Ti₃C₂Bi₂ (R-3m) was studied in r²SCAN+rVV10, where its calculated density equals 8.19 g cm⁻³, its decomposition energy (negative if stable) equals -13 meV per atom, its E_coh equals 5.73 eV/atom and its electronic DOS g(E_F) equals 0.34 per eV per atom.
Within r2SCAN, Al₂CS (C222) is found to have a calculated density of 2.68 g cm⁻³, a decomposition energy (negative if stable) of 28 meV per atom and an E_coh of 5.14 eV/atom.
Within r²SCAN+U, Co₁₆SbO₃(TeO₃)₇F₁₆ (Pm) is found to have a calculated density of 5.47 g cm⁻³ and a decomposition energy (negative if stable) of 28 meV per atom.
Within r²SCAN+rVV10, Mg₃Te₂Se (Cc) is found to have a calculated density of 3.67 g cm⁻³, a decomposition energy (negative if stable) of 18 meV per atom and an E_coh of 3.35 eV/atom.